KLiAl2Si2 (P4mm)
functional: MACE-MPA-0 (machine-learned potential)
single-crystal elastic constant C44: 5.56 GPa
Poisson's ratio (Voigt–Reuss–Hill average): 0.293
longitudinal sound speed in the polycrystalline material: 4.474 km/s
aggregate shear-wave velocity VS: 2.422 km/s
elastic Debye temperature θD: 282.1 K